Simulation summary

Compound  Space group  Case  Method  Remark  Substitution energy [eV]
SnSi3  P-4m2, No. 115  aluminum replacing tin (Al(Sn)), 1 out of 8  rev-vdW-DF2  doubtful: it includes the strain energy of another functional's geometry  -0.02
SnSiC2  R3m, No. 160  indium replacing silicon (In(Si)), 1 out of 7  PET-MAD-S 1.6 (machine-learned potential)  -  2.04
HfSn3O8  P2/m  In substituting for Sn (site 2 of 2), 1 in 6  PBE  -  2.15
InGaPSb  P3m1, No. 156  lead replacing indium (Pb(In)), 1 out of 9  r²SCAN+D3(BJ)  doubtful: it includes the strain energy of another functional's geometry  1.23
GaAl5P4Sb2  P1  Ge substituting for Sb (next to 4 Al), 1 in 4  PET-MAD-S 1.6 (machine-learned potential)  -  0.74
Ta2VC3  C2/m, No. 12  lead replacing tantalum (Pb(Ta)), 1 out of 10  MACE-MPA-0 (machine-learned potential)  -  7.04
Ga6P5As  P3m1, No. 156  germanium replacing phosphorus (Ge(P)) (site 1 of 5), 1 out of 15  PBEsol  -  1.50
Ba2SrTi3O9  Pm, No. 6  iron replacing titanium (Fe(Ti)) (site 1 of 2), 1 out of 6  r2SCAN  -  6.47
VCoNiSi3  R3m, No. 160  tantalum replacing vanadium (Ta(V)), 1 out of 4  LDA  doubtful: it includes the strain energy of another functional's geometry  0.20
B4 zinc oxide  -  nitrogen replacing oxygen (N(O)), 1 out of 18  PBE  -  4.56
Na2HCl  C2/m, No. 12  oxygen replacing chlorine (O(Cl)), +0.5% (10-10) biaxial strain ({211} of the parent cubic lattice), 1 out of 9 replaced  PBE  -  2.34
SnGe4SiN8  C2/m  Sb substituting for Ge (4-fold site), 1 in 8  PBEsol  -  2.34